chalcopyrite MgSnSb2, gap: own by Meep, on r2SCAN+rVV10 -> reticle-induced offset in best focus between two pitches 14.2 nm, dense-line contrast of the mask 92.3 %
Na2AuSn3 in P63/mmc, hexagonal, gap: HSE06 by an index that was given by hand (remark: with an index that was given by hand) -> reticle-induced offset in best focus between two pitches 16.6 nm, absorber thickness for OD = 3 at λ = 193 nm 52 nm, dense-line contrast of the mask 92.5 %, index of refraction of the film at 193 nm 0.68, optical constant k of the film at 193 nm 2.21
BaLa5Bi6 in C2/m, monoclinic, gap: HSE06 by an index that was given by hand (remark: with an index that was given by hand) -> reticle-induced offset in best focus between two pitches 14.5 nm, absorber thickness for OD = 3 at λ = 193 nm 50 nm, dense-line contrast of the mask 92.3 %, index of refraction of the film at 193 nm 0.90, optical constant k of the film at 193 nm 2.28
δ-Sb2Te, gap: HSE06 by Meep, on r2SCAN+D4 -> reticle-induced offset in best focus between two pitches 13.1 nm, dense-line contrast of the mask 94.9 %
IrAl3 in P63/mmc, hexagonal, gap: HSE06 by Meep, on PBEsol -> reticle-induced offset in best focus between two pitches 7.9 nm, dense-line contrast of the mask 91.3 %
ZnRuO4 in P2/c, monoclinic, gap: HSE06 by Meep, on r2SCAN with the gap of HSE06 -> reticle-induced offset in best focus between two pitches 9.6 nm, dense-line contrast of the mask 100 %
Hf2CSb in P63/mmc, hexagonal, gap: HSE06 by Meep, on PBEsol -> reticle-induced offset in best focus between two pitches 7.4 nm, dense-line contrast of the mask 94.3 %
Co5Ga6 in Immm, gap: HSE06 by Meep, on PBEsol -> reticle-induced offset in best focus between two pitches 7.0 nm, dense-line contrast of the mask 92.8 %
BiPdSe in P213, gap: HSE06 by Meep, on PBEsol -> reticle-induced offset in best focus between two pitches 7.8 nm, dense-line contrast of the mask 95.0 %
La3O3Se in R-3, rhombohedral, gap: HSE06 by Meep, on r2SCAN+rVV10 with the gap of HSE06 -> reticle-induced offset in best focus between two pitches 11.5 nm, dense-line contrast of the mask 100 %
B2 ruthenium aluminide, gap: HSE06 by Meep, on r2SCAN -> reticle-induced offset in best focus between two pitches 15.7 nm, dense-line contrast of the mask 99.9 %
Ca12MgAg5 in Immm, orthorhombic, gap: HSE06 by an index that was given by hand (remark: with an index that was given by hand) -> reticle-induced offset in best focus between two pitches 19.1 nm, absorber thickness for OD = 3 at λ = 193 nm 121 nm, dense-line contrast of the mask 96.5 %, index of refraction of the film at 193 nm 0.78, optical constant k of the film at 193 nm 0.93